When C2H2/(2×2)-O/Ir(111) with a quarter monolayer of fcc-site O (intact molecule, surface coverage 0.98 nm^-2) is calculated with r²SCAN+rVV10 (remark: a bond of the surface opens; some Bader basins are ill defined), the Bader charge on the adsorbate (net, positive for electron loss) is 0.70 e.
When COH adsorbed on the Si-terminated Mo3Si(110) surface is calculated with rev-vdW-DF2, the Bader charge on the adsorbate (net) is -0.80 e, the ΔWF on adsorption, 1.35 nm² per adsorbate is -0.12 eV and the highest unscaled harmonic adsorbate frequency ω_max is 3558 cm⁻¹.
When the Ti(NH2)F2 adsorbate on the N/Ti-terminated TiN(100) facet is calculated with rev-vdW-DF2, the Bader charge on the adsorbate (net) is -0.31 e, the ΔWF on adsorption, 1.07 nm² per adsorbate is 0.13 eV and the highest unscaled harmonic adsorbate frequency ω_max is 3451 cm⁻¹.
We ran rev-vdW-DF2 on Mo(CH3C(CH2)(CH3)N)((CH3)3CN)(N(CH3)2)2 adsorbed on Si-terminated tetragonal MoSi2(112) and found that its Bader charge on the adsorbate (net) is -1.20 e, its ΔWF on adsorption, 1.65 nm² per adsorbate is -1.45 eV and its highest unscaled harmonic adsorbate frequency ω_max is 3043 cm⁻¹.